First-principles data

Hf1 N4 Ta1 W2 (Pmm2), Pmm2 order with 67% unlike pairs | DFT (r2SCAN) | cell volume per atom 10.7 Å³/atom
Co7 Fe9 (Pm-3m), -1.6% uniaxial strain along [110] | MACE-MPA-0 (machine-learned potential) | E(ε) − E(0) 2.757 meV per atom | axial stress under uniaxial loading (tensile positive) -4.661 GPa
WMoO6 (Pmm2) | DFT (PBE) | cell volume per atom 14.4 Å³/atom
Sn4S2SeTe (Pm), -0.5% biaxial strain in the (100) plane | GLLB-SC | theoretical smallest direct gap 1.188 eV
Nb1 O6 Pb2 Zr1 (Pmm2) | DFT (PBE) | cell volume per atom 14.5 Å³/atom
HgCdSTe (R3m), -1.5% biaxial strain in the (10-10) plane | PET-OMAD-S (machine-learned potential) | cell volume per atom 29.1 Å³/atom
Ag1 Mg1 Zn2 (Fm-3m) | DFT (PBEsol) | mean density of states in a window of roughly ±0.2 eV centred on E_F 0.241 states/eV per atom | mean carrier speed at the Fermi energy 12.68 10⁵ m/s
ordered GaP₀.₅As₀.₅ (P-4m2), on the lattice of In2PAs | GFN1-xTB (tight binding) | C44 27.84 GPa | Voigt-Reuss-Hill Poisson ratio ν_VRH 0.148 | longitudinal acoustic velocity (polycrystalline average) 4.058 km/s | transverse sound velocity v_t of the polycrystalline aggregate 2.608 km/s | elastic Debye temperature θ_D 283.4 K
rock-salt YN | revTPSS (remark: doubtful: it includes the strain energy of another functional's geometry) | E_form -1.82 eV per atom; vs observed: formation enthalpy -299.2 kJ/mol (cubic, 298 K)
Cu2H2OS (Pm), -0.8% biaxial strain in the (001) plane | DFT (PBE) | lattice constant a 4.259 angstrom | length of lattice vector b 3.730 angstrom | c 4.468 angstrom | ρ_calc 4.145 g/cm^3 | average nearest-neighbor distance 1.486 angstrom | smallest first-neighbour distance of copper 2.001 angstrom
ordered Cd₀.₅Zn₀.₅S (P-4m2), -4.5% uniaxial strain along [100], other dimensions held | HSE06@PBE | theoretical VBM–CBM gap 2.33 eV
BaSrHfSnO6 (Pmmm), +1.6% uniaxial strain along [010], other dimensions held | r²SCAN+SOC | m_e* 0.36 m_e